Compound	Case	Theory	Remark	Core-level In 3d binding-energy shift (relative to its element's mean in the defect-free film) [eV]
amorphous InGaZnO4 of low density (5.53 g/cm³)	In atom (with a share of the trapped electrons; neighbours O at 2.09, 2.12, 2.14 and 2.23 Å; nearest metal In at 2.77 Å; 5.63 Å from the defect) at interstitial H (charge -1; as a hydroxyl; nearest metals Zn at 2.4 Å, Zn at 2.4 Å, Ga at 2.5 Å, In at 2.9 Å and Ga at 2.9 Å)	HSE06 ΔSCF on r²SCAN geometries	not checked against measurements; a learned potential made the glass; metals trap two of the electrons, and in HSE06 such forms are almost never as stable as charge +1; includes a lasting rearrangement of the glass; without the cell's charged background, about 0.2 eV higher per unit of positive charge	-0.26